First-principles data

a-InZnO (In:Zn = 1:5), O atom (bonded to 1 In and 3 Zn; to 4 Zn without the defect; 3.56 Å from the defect) at interstitial H (charge -1; as a hydroxyl; nearest metals Zn at 2.3 Å, Zn at 2.3 Å, Zn at 2.5 Å, Zn at 2.5 Å and In at 2.6 Å) by HSE06 on r2SCAN geometries (remark: such values missed their lab check; a learned potential made the glass; it may ionize in a larger cell; metals trap two of the electrons, and in HSE06 such forms are almost never as stable as charge +1) -> ¹⁷O quadrupolar coupling constant C_Q 3.30 MHz
a-InZnO (In:Zn = 2:1), O atom (bonded to 4 In; 3.89 Å from the defect) at an O vacancy holding one H (charge +1; as H on metal; the missing O was bonded to 4 In; nearest metals In at 2.1 Å, In at 2.2 Å, In at 2.4 Å, In at 2.8 Å and Zn at 3.7 Å) by HSE06 on r2SCAN geometries (remark: such values missed their lab check; a learned potential made the glass; the structure isn't a minimum in HSE06) -> ¹⁷O quadrupolar coupling constant C_Q 3.30 MHz